Computed values

NiCu$_{2}$Al [Cm] was studied in BEEF-vdW, where its N(E) within ~0.4 eV of E$_{F}$ equals 0.488 states/eV per atom.
Within PBEsol, a substitutional cobalt impurity in V [Im$\bar{3}$m] (12.5% Co doping) is found to have a N(E) within ~0.4 eV of E$_{F}$ of 1.300 states/eV per atom.
Neutral antisite aluminum on the silver sublattice in IrAgCu$_{2}$Al$_{4}$ [P3m1] (supercell of 32 atoms) was studied in r2SCAN+SOC, where its N(E) within ~0.4 eV of E$_{F}$ equals 0.227 states/eV per atom.
A substitutional carbon impurity at the sulfur site in La$_{3}$Bi$_{2}$S [P$\bar{3}$m1] (1 of 4 replaced) was studied in HSE06, where its N(E) within ~0.4 eV of E$_{F}$ equals 0.238 states/eV per atom.
Within r2SCAN+SOC, LaRh$_{6}$Si$_{4}$ [P$\bar{6}$m2] is found to have a N(E) within ~0.4 eV of E$_{F}$ of 0.347 states/eV per atom.
A neutral Rh vacancy (site 4 of 4) in Ta2MoRh9 [P4/mmm] (48-atom cell) was studied in PBEsol, where its N(E) within ~0.4 eV of E$_{F}$ equals 0.644 states/eV per atom.
Within HSE06, a substitutional lead impurity at the titanium site in HfTi$_{2}$N [Cmmm] (1 of 18 replaced) is found to have a N(E) within ~0.4 eV of E$_{F}$ of 0.383 states/eV per atom.
Within PBEsol+SOC, IrRh$_{6}$Zn [P4/mmm] is found to have a N(E) within ~0.4 eV of E$_{F}$ of 1.062 states/eV per atom.
ZrTiAs$_{2}$TeSe [Imm2] was studied in r2SCAN+rVV10, where its N(E) within ~0.4 eV of E$_{F}$ equals 0.207 states/eV per atom.
Within r2SCAN, Sn7GeSi6C2 [Pm] is found to have a N(E) within ~0.4 eV of E$_{F}$ of 0.104 states/eV per atom and an excess enthalpy over a mechanical mixture of R3m Ge$_{4}$Si$_{3}$C and R3m Sn$_{4}$Si$_{3}$C of -0.208 meV/atom.
A neutral La vacancy (site 2 of 2) in Mg2La3In4 [C2/m] (36-atom cell) was studied in HSE06, where its N(E) within ~0.4 eV of E$_{F}$ equals 0.529 states/eV per atom.
A substitutional tin impurity at the gallium site in AgCu$_{2}$GaS$_{4}$ [I$\bar{4}$2m] (1 of 4 replaced) was studied in r2SCAN, where its N(E) within ~0.4 eV of E$_{F}$ equals 0.597 states/eV per atom.
A substitutional tantalum impurity at the vanadium site (9-fold site) in V$_{3}$Al [P4/mmm] (16.7% Ta doping) was studied in LDA, where its N(E) within ~0.4 eV of E$_{F}$ equals 0.804 states/eV per atom.
Within PBEsol, Bi substituting for Nb in NbIr [P4/mmm] (1 in 16) is found to have a N(E) within ~0.4 eV of E$_{F}$ of 0.762 states/eV per atom.
Ta$_{4}$Mo$_{2}$RuCo [R$\bar{3}$m] was studied in r2SCAN, where its N(E) within ~0.4 eV of E$_{F}$ equals 0.402 states/eV per atom, its spin polarization near the Fermi level equals 26.95 % and its largest local spin magnetic moment μ$_{spin}$ equals 1.528 μB.
F substituting for C in rock-salt HfC [Fm-3m] (12.5% F) was studied in r2SCAN, where its N(E) within ~0.4 eV of E$_{F}$ equals 0.219 states/eV per atom.
Within PBEsol, a neutral aluminum vacancy (next to 5 Al, 1 Cu and 4 Pt) in Pt$_{2}$CuAl$_{3}$ [P$\bar{4}$m2] (supercell of 24 atoms) is found to have a N(E) within ~0.4 eV of E$_{F}$ of 0.392 states/eV per atom.
YCo$_{3}$Ga$_{2}$ [P6/mmm] was studied in WC, where its N(E) within ~0.4 eV of E$_{F}$ equals 0.998 states/eV per atom, its spin polarization near the Fermi level equals -42.09 % and its largest local spin magnetic moment μ$_{spin}$ equals 1.224 μB.
Hf$_{2}$Ag$_{5}$Au$_{3}$ [Amm2] was studied in WC, where its N(E) within ~0.4 eV of E$_{F}$ equals 0.495 states/eV per atom.
Within HSE12, a neutral oxygen vacancy in Ba$_{2}$CuO$_{2}$F$_{2}$ [I4/mmm] (supercell of 35 atoms) is found to have a N(E) within ~0.4 eV of E$_{F}$ of 0.064 states/eV per atom.
Nb$_{2}$TiSnS$_{4}$Se$_{4}$ [C2/m] was studied in LDA, where its N(E) within ~0.4 eV of E$_{F}$ equals 0.406 states/eV per atom and its excess enthalpy over a mechanical mixture of P$\bar{3}$m1 NbSnS$_{2}$Se$_{2}$ and P$\bar{3}$m1 NbTiS$_{2}$Se$_{2}$ equals 31.12 meV/atom.
Within PBEsol, a substitutional tungsten impurity at the zirconium site in HfZrIr$_{6}$ [P4/mmm] (1 of 4 replaced) is found to have a N(E) within ~0.4 eV of E$_{F}$ of 0.638 states/eV per atom.
Within r2SCAN+SOC, SnSi$_{5}$CGe$_{5}$ [Pmm2] is found to have a N(E) within ~0.4 eV of E$_{F}$ of 0.103 states/eV per atom.
Within vdW-DF3-opt1, the neutral hydrogen interstitial in SrAg$_{4}$In$_{8}$ [C2/m] (supercell of 26 atoms) is found to have a N(E) within ~0.4 eV of E$_{F}$ of 0.328 states/eV per atom.
güggenite (MgCu$_{2}$O$_{3}$) was studied in r2SCAN, where its N(E) within ~0.4 eV of E$_{F}$ equals 0.351 states/eV per atom.
Within r2SCAN+SOC, AuCu$_{2}$Ag [P4/mmm] is found to have a N(E) within ~0.4 eV of E$_{F}$ of 0.276 states/eV per atom.
A substitutional sulfur impurity at the oxygen site in CuRh$_{2}$O$_{4}$ [I4$_{1}$/amd] (1 of 16 replaced) was studied in r2SCAN, where its N(E) within ~0.4 eV of E$_{F}$ equals 0.643 states/eV per atom, its spin polarization near the Fermi level equals -37.65 %, its total magnetization of the cell equals 3.938 μB and its largest local spin magnetic moment μ$_{spin}$ equals 0.419 μB.
Within HSE06, a substitutional iron impurity at the molybdenum site (next to 7 Mo, 6 Nb and 1 V) in NbVMo$_{3}$ [C2/c] (1 of 18 replaced) is found to have a N(E) within ~0.4 eV of E$_{F}$ of 0.466 states/eV per atom.
Neutral antisite scandium on the magnesium sublattice (site 1 of 2) in Mg$_{3}$ScPt$_{12}$ [P4/mmm] (supercell of 32 atoms) was studied in r2SCAN, where its N(E) within ~0.4 eV of E$_{F}$ equals 0.707 states/eV per atom.
HfNb$_{2}$TiO$_{8}$ [Pm] was studied in PBEsol, where its N(E) within ~0.4 eV of E$_{F}$ equals 0.237 states/eV per atom.
ScZnSn [Pnma] was studied in r2SCAN+SOC, where its N(E) within ~0.4 eV of E$_{F}$ equals 0.497 states/eV per atom.
A substitutional indium impurity at the nickel site (4-fold site) in Ni$_{2}$VS$_{4}$ [Imma] (1 of 8 replaced) was studied in r2SCAN (remark: doubtful), where its N(E) within ~0.4 eV of E$_{F}$ equals 0.462 states/eV per atom, its spin polarization near the Fermi level equals 27.66 %, its total magnetization of the cell equals 1.9 μB and its largest local spin magnetic moment μ$_{spin}$ equals 1.306 μB.